DFT results

α-cristobalite SiO2(101) with 4.9 single silanols per nm², band of the Si-O stretch of OH bonded to Si (mixed with the bend of OH bonded to Si; motion of the slab's own bonds; the lower in wavenumber of 2 such; 2 modes per cell) at the reacting site before the step O-SiMe3* + AlMe2(OiPr) → O-AlMe(OiPr)* + SiMe4 (earlier: SiMe3(NMe2) binds at O-H and loses NMe2 as HNMe2), 1.6 nm² cell | rev-vdW-DF2 | mean length of the stretching bonds 1.644 Å